First-principles data

When a full inhibitor layer of butylphosphonic acid (bound by BuPO3H2 + OH* → PC4H10O3* + H2O) on amorphous Ta2O5 with 4.7 OH/nm² (in-plane cell area 1.27 nm², areal density of 4.7 molecules/nm²) is calculated with r2SCAN+rVV10 (remark: one patch of a glass that a learned potential made; sensitive to the site; the slab has a lower form), the average O-Ta bond length to the surface is 2.09 Å, the mean net Bader charge of the largest adsorbed fragment per molecule is -0.67 e and the supercell dipole moment change from the uninhibited surface, positive when the positive end points to the vacuum is 0.44 e Å.